Calculations on ordered Cd0.4Hg0.6S0.4Se0.6 (#8) with r²SCAN yield an average volume per atom of 28 Å^3/atom.

Calculations on Au2HgSiSTe3 (#8) with GGA-PBEsol yield an average volume per atom of 28 Å^3/atom.

Calculations on Ru2Co3Ni2 (#8) with GGA-PBEsol yield an average volume per atom of 11 Å^3/atom.

Calculations on ordered Sn0.75Ge0.25Se (#36) with rev-vdW-DF2 yield an average volume per atom of 26 Å^3/atom.

Calculations on Ti3IrO (#63) with r²SCAN yield an average volume per atom of 13 Å^3/atom.

With PET-MAD-S 1.6 (machine-learned potential), we obtain for Ca2Mg3In2 (#2) an average volume per atom of 27 Å^3/atom.

With GGA-PBEsol, we obtain for PdAg8 (I4/mmm) an average volume per atom of 16 Å^3/atom.

With GGA-PBEsol, we obtain for Co4Cu (#166) an average volume per atom of 11 Å^3/atom.